WC predicts that BiSi3 in Im-3m, #229 has an average volume per atom of 20.6 Å3/atom.